At the rev-vdW-DF2 level, CNH2 adsorbed on the Ru(10-11) surface shows a d_min(C–Ru), adsorbate C to surface Ru of 2.06 Å, a d_min(N–Ru), adsorbate N to surface Ru of 2.37 Å, a carbon–nitrogen bond length in the adsorbate of 1.42 Å and a nitrogen–hydrogen bond length in the adsorbate of 1.02 Å.